Simulation summary

ordered Ga₀.₇₅Al₀.₂₅As₀.₂₅Sb₀.₇₅ [P3m1, no. 156] was studied in MACE-MPA-0 (machine-learned potential), where its average volume per atom equals 28 A^3/atom.